Computed values

Crystal; Symmetry; Case; Functional; Remark; Result
Al5N2PSb2; Imm2, No. 44; -; r2SCAN; -; density of states within about 0.4 eV of the Fermi energy 0.195 states/eV per atom
Mg5CuNi2O8; P4/mmm; neutral Mg-on-Ni antisite (site 2 of 2), 32-atom cell, from the pure elements; r2SCAN; doubtful; ΔEf -3.8 eV
Ba2Pd6CuP; R-3m, No. 166; -; PBEsol; -; "C33 133.6 GPa; C44 26.42 GPa; Poisson's ratio (Hill) 0.366; polycrystalline longitudinal elastic wave velocity vl 4.068 km s⁻¹; polycrystalline shear wave velocity 1.869 km s⁻¹; θD from elastic constants 231.1 K"
TaWMo2C4; P3m1; -; r²SCAN+SOC; doubtful: it includes the strain energy of another functional's geometry; formation energy from the elements -0.2 eV per atom
Fr3As (0001); P63/mmc, No. 194; 11.3 Å film; r²SCAN+D3(BJ)+SOC; -; density of states within about 0.2 eV of the Fermi energy 0.702 states/eV per atom
CeCo2Ge2 (100); I4/mmm, No. 139; 4.0 Å film; PBEsol; -; IP 4.2 eV
Ga2Al3As3Sb2 (100); Imm2, No. 44; 8.3 Å film; PET-OMAD-S (machine-learned potential); -; specific surface energy 0.6 J/m²
Be2Cu4SnGeS8; C2; -; PET-MAD-S 1.6 (machine-learned potential); -; bulk modulus B0 78 GPa
BaCoSi2 (100); Pmmn, No. 59; 3.9 Å film; PBEsol; -; computed energy band gap 0.0 eV
GaAlSe3; C2/m, No. 12; two-dimensional structure, 2 layers; GAM; -; computed lowest direct bandgap 1.754 eV
BaAlGe; P63/mmc; La substituting for Ba (site 1 of 2), 1 in 16; WC; doubtful: it includes the strain energy of another functional's geometry; substitution energy -0.3 eV
ZrTa2NbN4; P-6m2; (11-20) surface, 7.5 Å film; vdW-DF3-opt1; doubtful: it includes the strain energy of another functional's geometry; specific surface energy 2.9 J/m²
Cd6Se4TeS; C222; -; M06-SX; -; computed energy band gap 1.5 eV
GaSeF; Pnnm, No. 58; -; rev-vdW-DF2; -; mean atomic volume 20 Å3/atom
Sc3NiZn2; C2/m; Pt substituting for Ni, 1 in 4; HSE06; -; substitution energy -2.1 eV
Ti4O5; I4/m, No. 87; In atom occupying a Ti lattice site, 1 in 16; r2SCAN; -; density of states within about 0.4 eV of the Fermi energy 0.406 states/eV per atom